| Crystal | Symmetry | System | Theory | Calculated electronic band gap [eV] |
|---|---|---|---|---|
| tetragonal Rb₃NbO₈ | I4̄2m, #121 | fixed K₃NbO₈ cell | GW (G0W0 from PBEsol) | 5.66 |
| tetragonal oxygen | P4₂/mnm, #136 | pressure: 4 GPa | HSE06+D3(BJ) | 2.75 |
| tetragonal LaCoNb₂O₇Br | P4/mmm, #123 | (001) in-plane biaxial strain of -1.5% | r²SCAN | 0.00 |
| monoclinic Zr₈MnNi | C2/m, #12 | uniaxial strain ε = -1.5% along [010] | LDA | 0.00 |
| hexagonal Co₃Pd | P6̄m2, #187 | fixed Co₃Ni cell | PBEsol | 0.00 |
| trigonal indium suboxide | P3̄m1, #164 | - | HSE12s | 0.00 |
| Mn2FeCoC4 | I-4 | - | optB86b-vdW | 0.00 |
| tetragonal SrMoPO₂ | P4/mmm, #123 | - | LDA | 0.00 |
| Ca4Zn2As2BiSb | Cm | - | HSE06 | 0.96 |
| orthorhombic UVC₂ | Pnma, #62 | uniaxial strain ε = +2.25% along [001] | HISS | 0.00 |
| trigonal PbSi₅Ge₆ | P3m1, #156 | pressure: 1.5 GPa | HISS+SOC | 0.00 |
| tetragonal LuNb₂Al₄ | I4/mmm, #139 | - | LDA+U | 0.00 |